DFT results

With ωB97X-D3(BJ), we obtain for the gas-phase protolysis Mo(CH2CHCH2)Cp(CO)2 + HBr → MoCpBr(CO)2 + CH3CHCH2 a length of the newly formed Mo–Br bond in the first product of 2.45 angstrom, a Mo-Br Mayer BO (bond formed, product 1) of 1.01, a Hirshfeld charge q(Mo) in the first product of 0.38 e, a H-C distance (new bond, second product) of 1.10 angstrom and a Mayer bond order of the second product's new hydrogen–carbon bond of 0.96.